DFT results

gaseous SbCl3(thf), name: trichloro(tetrahydrofuran)antimony | ωB97X-D3(BJ) | largest Cl-Sb-O angle: 174 degrees